Computed values

HSE06 predicts that TaWMo2 in Immm has a density of electronic states g(E) within roughly 0.2 eV on either side of the Fermi level of 0.334 states/eV per atom and a Fermi-surface average of vF of 8.724 10⁵ m/s.